Simulation summary

Cs₂PoAt₆ in Fm-3m
functional: r2SCAN
average electron effective mass: 0.21 m_e

Ga₂SiTe in I-42d
functional: LDA
average electron effective mass: 0.15 m_e

BaRa₃Te₄ in Pm-3m
functional: r2SCAN
average electron effective mass: 0.40 m_e

CuGaO2 in Cmcm
functional: PBEsol
average electron effective mass: 0.47 m_e

Ti₃Pt₂NiGe₃ in P3m1
functional: SOGGA
average electron effective mass: 1.84 m_e

Cs₂KRhCl₆ in Fm-3m
functional: SG4
average electron effective mass: 0.91 m_e

SrCa₂N₂ in P-3m1
functional: PBEsol+D3
average electron effective mass: 0.26 m_e

Ge₄Sn₂STe₅ in Cm
functional: LDA
remark: doubtful: the cells may differ in a second way, such as a distortion that only some of them made, so their differences needn't come from the stated change
average electron effective mass: 0.21 m_e

W3Se4STe in P1
functional: GFN1-xTB (tight binding)
remark: doubtful: it relaxed to a cell whose proportions differ from the given one's by over 8%
average electron effective mass: 0.52 m_e

Cd₄AtCl₇ in P1
functional: HSE06
remark: doubtful: it relaxed to a cell whose proportions differ from the given one's by over 8%
average electron effective mass: 0.48 m_e

Zn₃SiGe₂P₆ in C2
functional: GLLB-SC
average electron effective mass: 0.20 m_e

InSeF in C2/m
functional: BEEF-vdW
average electron effective mass: 0.26 m_e

Mg2Pb3Se3S2 in Imm2
functional: r2SCAN
average electron effective mass: 0.29 m_e

InAlTeS₂ in Cm
functional: rVV10
average electron effective mass: 0.15 m_e

Cs₃K₂RbS₆ in Imm2
functional: PBEsol
average electron effective mass: 0.72 m_e

ordered Na₀.₇₅Li₀.₂₅CN in Pm
functional: LDA
remark: doubtful
average electron effective mass: 3.23 m_e